Computed values

| compound | symmetry | system | functional | remark | result |
|---|---|---|---|---|---|
| amorphous SiO₂ bearing 4.1 OH groups per square nanometer | - | F atom (bonded to Ti; accepting an H bond from O; one of 4 alike) of intact adsorbed TiF4, coverage 0.69 per nm² | r2SCAN ΔSCF on r2SCAN+rVV10 geometries | its lab check passed, but had no case like this; one small patch, and a learned potential made the glass; the surface is metastable, as it has a lower form | F 1s core-level binding energy (CLBE, from the surface's pre-adsorption vacuum level, aligned to one measured peak) 690.51 eV |
| CuAl₂ | #140 | Al-on-Cu antisite (AlCu) | r2SCAN | - | relaxation volume in a 192-site supercell 8.2 Å^3; distance from the point-defect atom to the closest copper atom 2.37 Å; Q_Bader(Al), defect atom 0.21 e |
| otherwise hydrogen-terminated Si(001) 2x1 surface with non-rebonded SB-type steps | - | reaction Si2H6(g) → Si2H5* + H* (dissociative adsorption) at two neighbouring atoms of a step's edge (bare Si and bare Si), 4.73 nm² cell | r2SCAN+rVV10 | - | zero-point vibrational energy (ZPVE) correction to the adsorption energy of the reactant before it reacts 0.03 eV; change in the product's energy relative to the separated reactants on including ZPE 0.06 eV |
| clean Mo(110) surface | - | C atom (in CH3O; bonded to 3 H and O) of reacted MeOH (split into CH3O (on Mo) and H (on Mo)), coverage 0.89 per nm² | PBEsol ΔSCF on r2SCAN+rVV10 geometries | not checked against measurements; other products may be lower | core-level C 1s binding-energy shift (relative to C bonded to 3 H and O in gaseous MeOH, after adding the adsorbate-free surface's work function) -1.55 eV |
| 4-layer WSe₂ slab with the stacking sequence AbA BcB CbC AcA | - | sites lettered from the bottom, anions in capitals | r2SCAN+rVV10 | - | lattice parameter fixed to that of the isolated monolayer 3.303 Å |
| polar orthorhombic (Pca21) Hf₀.₅Zr₀.₅O₂ with Ca on 3.12% of the cation sites and compensating vacancies on 1.56% of the O sites | - | (001) film at -2% biaxial strain, one quasi-random Zr16Hf15CaO63 cell, uniform polarization reversal with oxygen crossing the cation planes, through Pbcm | r2SCAN+rVV10 | not checked against measurements | polarization switching barrier 133.2 meV per formula unit; E_reversed − E_initial (dopants fixed in place) 0.9 meV per formula unit; spontaneous polarization P_s (half the switched charge along c) 64.9 μC/cm² |
| gas-phase dissociation BuPO3H2 → CH2CH2P(O)(OH)2 + C2H5 | - | parent molecule: butylphosphonic acid | PBE0-D3(BJ)//ωB97X-D3(BJ) | not checked against measurements | bond dissociation energy (BDE) at 0 K 3.60 eV |
| •Ga≡N3 defect near the interface of Si₃N₄ on polar-face GaN | - | 0.6 Å into the GaN from interface 1, the Ga face, (0001), of GaN against Si3N4 | HISS | one site in one model; a metastable level in HSE06; the same calculation in HSE06 failed its lab check on Si and SiC | (+1/0) charge transition level above the VBM of GaN 3.12 eV |